Q: What does HSE06 give for the (10-10) surface of Hf6CuTe2 (space group P-62m) (13.0 Å film) (remark: doubtful: it includes the strain energy of another functional's geometry)?
A: The E_surf is 1.4 J m-2.

Task: estimate the PET-OMAD-S (machine-learned potential) result for the (0001) surface of Pd3Pt2Y (space group R-3m) (21.1 Å film).
Answer: E_surf 1.4 J m-2

Q: What does LDA give for the (100) surface of InPd2Ti2 (space group P4/mbm) (14.7 Å film) (remark: doubtful: it includes the strain energy of another functional's geometry)?
A: The E_surf is 2.2 J m-2.

Q: What does r2SCAN+rVV10 give for neutral S_i in Cr3Cu2S8Sb (space group R-3m) (28-atom cell, from the pure elements) (remark: doubtful: it includes the strain energy of another functional's geometry)?
A: The formation energy E_f is 2.3 eV.

Q: What does HSE06 give for CaGaIrSn (space group Cmc21) (remark: doubtful: it includes the strain energy of another functional's geometry)?
A: The formation energy is -0.7 eV/atom.

Task: estimate the r2SCAN result for S_As in AsCdGePSn (space group P1) (1 in 7).
Answer: electronic density of states near the Fermi level (within about 0.4 eV) 0.124 states/eV per atom

Q: What does r2SCAN give for AlMo2W (space group P42/mmc)?
A: The electronic density of states near the Fermi level (within about 0.4 eV) is 0.405 states/eV per atom, the arithmetic mean of the Voigt and Reuss shear moduli is 137.4 GPa, the Young's modulus E in the Hill approximation is 347.8 GPa, the C11 is 471.6 GPa, the C12 is 141.8 GPa and the C13 is 125.5 GPa.

Q: What does r2SCAN give for the (10-11) surface of Ge6HfV6 (space group P6/mmm) (3.9 Å film)?
A: The electron work function is 4.6 eV.